Computed values

Cs2Tl3Cl5 (C2/m); PET-OMat-S (machine-learned potential); heat of formation -1.54 eV atom⁻¹
ordered WSe0.5Te1.5 (Pm); r2SCAN+D3(BJ); heat of formation -0.22 eV atom⁻¹
Ba4Au3 (P-1); DFT-r2SCAN; heat of formation -0.67 eV atom⁻¹
Zr2Ag3PdSn2 (Pn-3m); DFT-r2SCAN; heat of formation -0.20 eV atom⁻¹